Computed values

| Formula | Symmetry | Case | Method | Remark | Energy of substitution [eV] |
|---|---|---|---|---|---|
| pilsenite (Bi4Te3) | - | substitutional lutetium on the bismuth site (3-fold site), on 1 of 16 sublattice sites | optB88-vdW | doubtful: it includes the strain energy of another functional's geometry | -0.5 |
| Ga6AlP2As5 | Cm | Zn substituting for Ga (site 6 of 6), 1 in 12 | PET-OMAD-S (machine-learned potential) | - | 0.6 |